Simulation summary

La2MgPd4Al3 (P-4m2)
functional: r2SCAN
resistivity times mean free path along worst axis: 29.7 ×10⁻¹⁶ Ω m²